Ti₂Co₂Ir₂ZnIn (P4̄m2) by r2SCAN meta-GGA -> minimum cobalt–zinc bond distance d_min 2.60 angstrom, minimum titanium–cobalt bond distance d_min 2.60 angstrom, minimum titanium–iridium bond distance d_min 2.61 angstrom, minimum iridium–indium bond distance d_min 2.68 angstrom
YPt7Si2 (I4/mmm) by r2SCAN meta-GGA -> average Bader charge of Y 1.81 e, average Bader charge of Pt -0.72 e, average Bader charge of Si 1.61 e